Lu<sub>2</sub>OH<sub>2</sub>I<sub>2</sub> (R3m) was studied in r2SCAN+D3, where its density equals 7.83 g/cc and its formation energy with respect to competing phases equals 51 meV per atom. Within r2SCAN meta-GGA, PtNa<sub>2</sub>H<sub>4</sub> (I4/mmm) is found to have a density of 5.18 g/cc, an energy of cohesion of 2.82 eV/atom and a density of states at the Fermi energy of 0.103 per eV per atom. Within r2SCAN meta-GGA, γ-Nb<sub>4</sub>N<sub>3</sub> is found to have a density of 8.25 g/cc, a formation energy with respect to competing phases of 80 meV per atom, an energy of cohesion of 6.86 eV/atom and a density of states at the Fermi energy of 0.35 per eV per atom. When NbN0.75 (alloy, γ, I4/mmm) is measured, the density is 8.32 g/cm³ (pycnometric). Within r2SCAN meta-GGA, tetragonal GeO<sub>2</sub> is found to have a density of 6.22 g/cc and an energy of cohesion of 5.00 eV/atom. Experiment gives GeO2 (P42/mnm) a density of 6.239 g/cm³ (tetragonal, 298 K) and a cohesive energy of 4.928 eV per atom (rutile). Within r2SCAN meta-GGA, KTl(CN)4 (Cmmm) is found to have a density of 2.46 g/cc, a formation energy with respect to competing phases of 546 meV per atom and an energy of cohesion of 4.86 eV/atom. Within r2SCAN meta-GGA, AlRbCs<sub>2</sub>F<sub>6</sub> (Fm-3m) is found to have a density of 4.44 g/cc, a formation energy with respect to competing phases of -20 meV per atom and an energy of cohesion of 4.54 eV/atom. Within r2SCAN+rVV10, BiXeI<sub>3</sub> (R3m) is found to have a density of 5.08 g/cc and an energy of cohesion of 1.70 eV/atom. Sn<sub>2</sub>NaCl<sub>5</sub> (I4/mcm) was studied in r2SCAN+rVV10, where its density equals 3.57 g/cc, its formation energy with respect to competing phases equals 51 meV per atom and its energy of cohesion equals 3.23 eV/atom. RhSbAs (P2<sub>1</sub>/c) was studied in r2SCAN+rVV10, where its density equals 8.49 g/cc, its formation energy with respect to competing phases equals -25 meV per atom and its energy of cohesion equals 4.46 eV/atom. In experiments on RhSbAs (P21/c), the density is 8.55 g/cm³ (arsenopyrite, 298 K). Within r2SCAN+U+rVV10, VBr<sub>2</sub> (P-3m1) is found to have a density of 4.56 g/cc and a formation energy with respect to competing phases of -220 meV per atom. Experimentally, it has a density of 4.58 g/cm³ (hexagonal). Within r2SCAN meta-GGA, MoH<sub>2</sub> (P6<sub>3</sub>mc) is found to have a density of 7.82 g/cc, a formation energy with respect to competing phases of 64 meV per atom, an energy of cohesion of 3.36 eV/atom and a density of states at the Fermi energy of 0.27 per eV per atom. Within r2SCAN+rVV10, TlCaBr2Cl (Amm2) is found to have a density of 4.29 g/cc, a formation energy with respect to competing phases of 66 meV per atom and an energy of cohesion of 3.63 eV/atom. Within r2SCAN meta-GGA, YB<sub>6</sub> (Pm-3m) is found to have a density of 3.73 g/cc, a formation energy with respect to competing phases of 15 meV per atom, an energy of cohesion of 6.34 eV/atom and a density of states at the Fermi energy of 0.11 per eV per atom. Measurements on it find a density of 3.72 g/cm³ (cubic). Within DFT (PBE), Be<sub>2</sub>Nb<sub>3</sub> (P4/mbm) is found to have a density of 6.90 g/cc, a formation energy with respect to competing phases of -8 meV per atom, an energy of cohesion of 5.82 eV/atom and a density of states at the Fermi energy of 0.91 per eV per atom. CaGe₂NaZn₂ (No. 164) was studied in r2SCAN meta-GGA, where its density equals 4.59 g/cc, its energy of cohesion equals 2.66 eV/atom and its density of states at the Fermi energy equals 0.443 per eV per atom. CuPN2 (I-42d) was studied in r2SCAN meta-GGA, where its density equals 5.32 g/cc, its formation energy with respect to competing phases equals 16 meV per atom and its energy of cohesion equals 4.48 eV/atom.